With DFT-PBE, we obtain for a δ′-NNb(11-20) slab (space group P6_3/mmc) (5.9 Å film) (remark: doubtful: it includes the strain energy of another functional's geometry) a surface energy σ of 2.66 J/m².
Calculations on a tetragonal Ru2TaTi(110) slab (space group P4/mmm) (8.7 Å film) with DFT-PBEsol yield a surface energy σ of 2.56 J/m².
Calculations on a hexagonal NiPt(11-20) slab (space group P-6m2) (9.4 Å film) with PET-OMat-S (machine-learned potential) yield a surface energy σ of 2.17 J/m².
Calculations on an ε-Cu3Sb(100) slab (4.3 Å film) with DFT-PBE yield a surface energy σ of 0.77 J/m².
Calculations on the (11-20) surface of GaBN2 (space group P3m1) (8.6 Å film) with DFT-PBEsol yield a surface energy σ of 0.63 J/m².
With PET-MAD-S 1.6 (machine-learned potential), we obtain for an orthorhombic CdCl4Na2(010) slab (space group Pbam) (17.7 Å film) a surface energy σ of 0.27 J/m².
Calculations on the (11-20) surface of FeCo2 (space group P-6m2) (7.3 Å film) with PET-OMat-S (machine-learned potential) yield a surface energy σ of 2.37 J/m².
Calculations on a rhombohedral CHfNTi(11-20) slab (space group R3m) (7.8 Å film) with DFT-PBE (remark: doubtful: it includes the strain energy of another functional's geometry) yield a surface energy σ of 3.12 J/m².
With DFT-PBE, we obtain for a B20 MnSi(001) slab (9.0 Å film) a surface energy σ of 2.04 J/m².
Calculations on a tetragonal AgIn4Ni(100) slab (space group I422) (13.3 Å film) with DFT-PBEsol yield a surface energy σ of 0.70 J/m².
Calculations on a hexagonal AlTi(11-20) slab (space group P-6m2) (4.3 Å film) with DFT-PBEsol yield a surface energy σ of 1.71 J/m².
With MACE-MPA-0 (machine-learned potential), we obtain for the (010) surface of InAlN2 (space group Pmc21) (11.5 Å film) a surface energy σ of 1.44 J/m².